Q: What does r2SCAN meta-GGA give for α-Ga2O3 (R-3c) with Si on 3.12% of the Ga sites (1.3×10²¹ cm⁻³) (periodic array of neutral dopants, at the undoped r2SCAN lattice, no spin-orbit coupling) (remark: not checked against measurements)?
A: The Fermi level above the conduction band edge (undoped host with as many electrons in rigid bands) is 1.280 eV and the density of states at the Fermi level (undoped host with as many electrons in rigid bands) is 2e+21 per eV per cm³.

Q: What does LAK on r2SCAN geometries give for cubic SrTiO3 (Pm-3m) doped with W on 6.25% of the Ti sites (1.0×10²¹ cm⁻³) (periodic dopants in charge state q = 0, undoped lattice parameters from r2SCAN, w/o SOC) (remark: not checked against measurements)?
A: The Fermi level above the conduction band edge (undoped host with as many electrons in jellium) is 0.221 eV.

Task: estimate the TASK on r2SCAN geometries result for Ta-doped anatase TiO2 (I41/amd) with 6.25% of the Ti sites substituted (1.8×10²¹ cm⁻³) (periodic dopants in charge state q = 0, undoped lattice parameters from r2SCAN, w/o SOC) (remark: not checked against measurements).
Answer: Fermi level above the conduction band edge (undoped host with as many electrons in jellium) 0.435 eV

Task: estimate the LAK on r2SCAN geometries result for bulk AlP (F-43m) in which Se substitutes for 6.25% of the P (N_Se = 1.5×10²¹ cm⁻³) (periodic dopants in charge state q = 0, undoped lattice parameters from r2SCAN, w/o SOC) (remark: not checked against measurements).
Answer: Fermi level above the conduction band edge (undoped host with as many electrons in jellium) 0.479 eV

Task: estimate the HSE06 on r2SCAN geometries result for cubic SrTiO3 (Pm-3m) with Cl on 4.17% of the O sites (2.1×10²¹ cm⁻³) (periodic array of neutral dopants, at the undoped r2SCAN lattice, no spin-orbit coupling) (remark: not checked against measurements; forms that distort the whole host were lower).
Answer: Fermi level above the conduction band edge (undoped host with as many electrons in rigid bands) 0.242 eV and density of states at the Fermi level (undoped host with as many electrons in rigid bands) 1.5e+22 per eV per cm³

Q: What does LAK on r2SCAN geometries give for GaAlAs2:Se (P-4m2, 6.25% of As sites, [Se] = 1.4×10²¹ cm⁻³) (atomically ordered alloy, neutral dopants on a regular lattice, r2SCAN cell of the dopant-free crystal, SOC off) (remark: not checked against measurements)?
A: The Fermi level above the conduction band edge (undoped host with as many electrons in rigid bands) is 0.498 eV and the density of states at the Fermi level (undoped host with as many electrons in rigid bands) is 7.5e+21 per eV per cm³.

Task: estimate the TASK on r2SCAN geometries result for the F-43m InSb host with selenium incorporated at 3.12% of the antimony lattice positions (4.5×10²⁰ cm⁻³) (periodically repeated neutral impurity, at the pure host's r2SCAN+rVV10 lattice constants, SOC not included) (remark: not checked against measurements; the sampled k-points may miss some valleys).
Answer: Fermi level above the conduction band edge (undoped host with as many electrons in jellium) 0.991 eV

Task: estimate the r2SCAN meta-GGA result for cubic SrTiO3 (Pm-3m) doped with H on 2.08% of the O sites (1.0×10²¹ cm⁻³) (periodic dopants in charge state q = 0, undoped lattice parameters from r2SCAN, w/o SOC) (remark: not checked against measurements).
Answer: Fermi level above the conduction band edge 0.148 eV

Task: estimate the TASK on r2SCAN geometries result for bulk BP (F-43m) in which Se substitutes for 6.25% of the P (N_Se = 2.7×10²¹ cm⁻³) (periodic dopants in charge state q = 0, undoped lattice parameters from r2SCAN, w/o SOC) (remark: not checked against measurements).
Answer: Fermi level above the conduction band edge 0.477 eV

Task: estimate the LAK on r2SCAN geometries result for the F-43m AlP host with tin incorporated at 3.12% of the aluminum lattice positions (7.6×10²⁰ cm⁻³) (periodic dopants in charge state q = 0, undoped lattice parameters from r2SCAN, w/o SOC) (remark: not checked against measurements).
Answer: Fermi level above the conduction band edge (undoped host with as many electrons in rigid bands) 0.324 eV and density of states at the Fermi level (undoped host with as many electrons in rigid bands) 4.1e+21 per eV per cm³

Task: estimate the r2SCAN meta-GGA result for α-Ga2O3 (R-3c) doped with F on 4.17% of the O sites (2.6×10²¹ cm⁻³) (periodic dopants in charge state q = 0, undoped lattice parameters from r2SCAN, w/o SOC) (remark: not checked against measurements).
Answer: Fermi level above the conduction band edge (undoped host with as many electrons in jellium) 1.813 eV

Q: What does TASK on r2SCAN geometries give for Ge-doped InGaZnO4 (R3m, 4% of Ga sites, 4.9×10²⁰ cm⁻³) (gallium and zinc occupying different crystal layers, neutral dopant superlattice, r2SCAN cell parameters of the undoped host, SOC excluded) (remark: not checked against measurements)?
A: The Fermi level above the conduction band edge (undoped host with as many electrons in jellium) is 0.718 eV.

Task: estimate the HSE06 on r2SCAN geometries result for S-doped GaAlAs2 (P-4m2, 3.12% of As sites substituted, 6.8×10²⁰ cm⁻³) (atomically ordered alloy, neutral dopants on a regular lattice, r2SCAN cell of the dopant-free crystal, SOC off) (remark: not checked against measurements; the sampled k-points may miss some valleys).
Answer: Fermi level above the conduction band edge (undoped host with as many electrons in jellium) 0.395 eV

Task: estimate the r2SCAN meta-GGA result for W_Ti-doped cubic SrTiO3 (Pm-3m) at 3.7% Ti-site occupancy (6.2×10^20 cm^-3) (periodic dopants in charge state q = 0, undoped lattice parameters from r2SCAN, w/o SOC) (remark: not checked against measurements).
Answer: Fermi level above the conduction band edge (undoped host with as many electrons in rigid bands) 0.166 eV and density of states at the Fermi level (undoped host with as many electrons in rigid bands) 1.5e+22 per eV per cm³

Q: What does r2SCAN meta-GGA give for bulk BAs (F-43m) in which Se substitutes for 6.25% of the As (N_Se = 2.3×10²¹ cm⁻³) (periodic dopants in charge state q = 0, undoped lattice parameters from r2SCAN, w/o SOC) (remark: not checked against measurements)?
A: The Fermi level above the conduction band edge is 0.417 eV.

Q: What does LAK on r2SCAN geometries give for cubic SrTiO3 (Pm-3m) with Sb on 6.25% of the Ti sites (1.0×10²¹ cm⁻³) (periodic array of neutral dopants, at the undoped r2SCAN lattice, no spin-orbit coupling) (remark: not checked against measurements; forms that distort the whole host were lower)?
A: The Fermi level above the conduction band edge (undoped host with as many electrons in jellium) is 0.149 eV.